DFT results

According to RPBE, a single bismuth atom on the clean, distorted (100) face of cubic TaN (prior to any reaction with the substrate) (remark: the same calculation in r2SCAN+rVV10 missed its lab check; a soft, vacancy-free slab, unlike the real crystal) has a binding energy against the free atom (positive if bound) of 2.07 eV.

According to r²SCAN+rVV10, a single Au adatom on hydroxylated α-Al2O3(0001), with 15.3 bridging OH per nm² (prior to any reaction with the substrate) (remark: this method missed its lab check) has a binding energy against the free atom (positive if bound) of 1.02 eV.

According to GGA-PBEsol, one In atom adsorbed on the (0001) face of Ru whose fcc hollows are saturated with H (prior to any reaction with the substrate) (remark: the same calculation in r2SCAN+rVV10 missed its lab check) has a binding energy against the free atom (positive if bound) of 2.56 eV.

According to RPBE, a single Mo adatom on Mo(110), with half a layer of O in threefold hollows (2×1) (reacted surface configurations included) (remark: the same calculation in r2SCAN+rVV10 missed its lab check; it reacts with the surface, and a lower structure may well be missing) has a binding energy against the free atom (positive if bound) of 3.63 eV.

At the RPBE level, a single Sn adatom on Co(0001) (unreacted with the surface) (remark: the same calculation in r2SCAN+rVV10 missed its lab check) shows a binding energy against the free atom (positive if bound) of 3.38 eV.

According to r²SCAN+rVV10, a single Ta adatom on 4H-SiC(0001), with one H on each top Si atom (reacted surface configurations included) (remark: this method missed its lab check; it reacts with the surface, and a lower structure may well be missing) has a binding energy against the free atom (positive if bound) of 3.75 eV.

At the rev-vdW-DF2 level, atomic Pd on single-layer graphene (isolated adatom) (prior to any reaction with the substrate) (remark: the same calculation in r2SCAN+rVV10 missed its lab check) shows a binding energy against the free atom (positive if bound) of 1.32 eV.

At the HSE06+D3(BJ)//r²SCAN+rVV10 level, a single Pt adatom on a free monolayer of MoS2, with one top S in 16 missing (prior to any reaction with the substrate) (remark: the same calculation in r2SCAN+rVV10 missed its lab check) shows a binding energy against the free atom (positive if bound) of 5.83 eV.

At the GGA-PBEsol level, a single Au atom adsorbed on the pristine β-Si3N4(0001) surface (prior to any reaction with the substrate) (remark: the same calculation in r2SCAN+rVV10 missed its lab check; the surface is metastable, as it has a lower form) shows a binding energy against the free atom (positive if bound) of 2.68 eV.

At the RPBE level, a single Rh adatom on bare CoSi2(111), ending in a Si-Co-Si trilayer (reacted surface configurations included) (remark: the same calculation in r2SCAN+rVV10 missed its lab check; it reacts with the surface, and a lower structure may well be missing) shows a binding energy against the free atom (positive if bound) of 5.85 eV.

According to HSE06+D3(BJ)//r²SCAN+rVV10, a lone Rh atom adsorbed on F-covered Si(100)-2×1 (two F per dimer, one on each Si atom) (reacted surface configurations included) (remark: the same calculation in r2SCAN+rVV10 missed its lab check; an atom lies within the surface; it reacts with the surface, and a lower structure may well be missing) has a binding energy against the free atom (positive if bound) of 4.46 eV.

At the HSE06+D3(BJ)//r²SCAN+rVV10 level, an isolated ruthenium atom adsorbed on pristine monoclinic ZrO2(-111) (prior to any reaction with the substrate) (remark: the same calculation in r2SCAN+rVV10 missed its lab check; rests on an intact structure that is metastable against reacting with the surface; the program warned about an electronic state) shows a binding energy against the free atom (positive if bound) of 2.26 eV.

According to GGA-PBEsol, a single Fe adatom on monolayer WSe2 (unreacted with the surface) (remark: the same calculation in r2SCAN+rVV10 missed its lab check) has a binding energy against the free atom (positive if bound) of 2.13 eV.

According to rev-vdW-DF2, a single Co atom adsorbed on clean GaAs(110) (reacted surface configurations included) (remark: the same calculation in r2SCAN+rVV10 missed its lab check; it reacts with the surface, and a lower structure may well be missing) has a binding energy against the free atom (positive if bound) of 3.35 eV.

According to rev-vdW-DF2, a single Co adatom on bare GaN(10-10) (unreacted with the surface) (remark: the same calculation in r2SCAN+rVV10 missed its lab check) has a binding energy against the free atom (positive if bound) of 2.56 eV.

According to HSE06+D3(BJ)//r²SCAN+rVV10, a single Ru adatom on α-cristobalite SiO2(101) with 4.9 single silanols per nm² (prior to any reaction with the substrate) (remark: the same calculation in r2SCAN+rVV10 missed its lab check; may include a change of the surface itself; rests on an intact structure that is metastable against reacting with the surface) has a binding energy against the free atom (positive if bound) of 0.50 eV.